Calculated properties

Within rev-vdW-DF2, SO₂ (sulfur dioxide) [Fm3̄m] is found to have a total-energy difference E − E_Aea2 of 1433 meV atom⁻¹.